First-principles data

We ran rVV10 on a sheet of TiPBr (space group P3m1) (1 ML) (remark: doubtful) and found that its electron affinity is 4.36 eV.
We ran optB88-vdW on a sheet of Janus PtSSe (space group P3m1) (2 layers) (remark: doubtful) and found that its electron affinity is 5.54 eV.
When a sheet of InGaSe2 (space group P-3m1) (4 layers) is calculated with PBE+D3(BJ), the electron affinity is 4.72 eV.
We ran GGA-PBEsol on a (11-20) slab of K$_4$ZnAs$_2$ (space group R-3m) (d$_{slab}$ = 8.5 Å) and found that its electron affinity is 2.62 eV.
We ran DFT-LDA on a sheet of MnBi2Se2Te2 (space group R3m) (1 layer) (remark: doubtful) and found that its electron affinity is 4.70 eV.
When a sheet of AsSbSeTe$_2$ (space group R3m) (2 monolayers) is calculated with DFT-LDA, the electron affinity is 4.55 eV.
We ran rSCAN on a sheet of Pt$_4$Se$_5$S$_3$ (remark: doubtful) and found that its electron affinity is 4.46 eV.
When a (010) slab of Mg$_2$Zn$_4$S$_3$Te$_3$ (space group Cm) (d$_{slab}$ = 6.2 Å) is calculated with PBEsol+D3(BJ), the electron affinity is 3.48 eV.
We ran GGA-PBE on the (100) surface of HfO2 (space group P42/nmc) (8.9 Å film) and found that its electron affinity is 1.85 eV. In experiments on HfO2 (phase not stated), the electron affinity is 2.5 eV.
We ran GGA-PBEsol on a (10-10) slab of aluminum nitride (d$_{slab}$ = 10.8 Å) and found that its electron affinity is 3.04 eV. In the lab, AlN (wurtzite, P63mc) shows an electron affinity of 1.9 eV (298 K).
When a (0001) film of silicon nitride (~7 Å thick, outermost N replaced by Sb) is calculated with rev-vdW-DF2, the electron affinity is 3.86 eV.
When the (11-20) surface of Al3P2As (space group P3m1) (7.8 Å film) is calculated with DFT-LDA, the electron affinity is 4.50 eV.
When a (11-20) slab of Zn$_2$SSe (space group R3m) (d$_{slab}$ = 3.9 Å) is calculated with GGA-PBE, the electron affinity is 3.37 eV.
We ran GGA-PBEsol on a sheet of platinum diselenide and found that its electron affinity is 4.33 eV.
When a (001) slab of titania-II (d$_{slab}$ = 7.4 Å) is calculated with SCAN, the electron affinity is 4.50 eV. In experiments on TiO2 (rutile, P42/mnm), the electron affinity is 4 eV.
We ran r2SCAN+D3(BJ) on a sheet of β-gallium(II) sulfide (4 monolayers) and found that its electron affinity is 3.85 eV.
When a (11-20) slab of Ga$_3$Al$_2$As$_5$ (space group R3m) (d$_{slab}$ = 4.1 Å) is calculated with PBE+D3(BJ), the electron affinity is 3.45 eV.
When a (100) slab of In$_2$AlSb$_2$As (space group Imm2) (d$_{slab}$ = 8.8 Å) is calculated with HSE06 hybrid DFT, the electron affinity is 3.69 eV.
We ran DFT-LDA on a (100) slab of t-zirconium oxide (d$_{slab}$ = 7.2 Å) and found that its electron affinity is 2.81 eV. When ZrO2 (phase not stated) is measured, the electron affinity is 2.5 eV.
When a (0001) slab of phenacite-type germanium(IV) nitride (d$_{slab}$ = 6.2 Å) is calculated with GGA-PBE, the electron affinity is 5.21 eV.
When a (100) slab of MgHgZnTe$_3$ (space group Imm2) (d$_{slab}$ = 6.7 Å) is calculated with HSE06@PBE, the electron affinity is 3.55 eV.
We ran HSE06 hybrid DFT on the (010) surface of In3PAsSb (space group Imm2) (8.9 Å film) and found that its electron affinity is 3.80 eV.
We ran rev-vdW-DF2 on a sheet of SnGeSSe (space group Pmc2$_1$) (1 ML) (remark: doubtful) and found that its electron affinity is 4.01 eV.
We ran PBEsol+D3 on a (11-20) slab of GaAlN$_2$ (space group P3m1) (d$_{slab}$ = 7.9 Å) and found that its electron affinity is 3.50 eV.